1. CdMgB4C4 in #10: SOGGA (remark: doubtful: the cell and its end members may not have kept one structure) ΔH_mix relative to MgB2C2 (Pnnm) and CdB2C2 (Pnnm) 7.189 meV atom⁻¹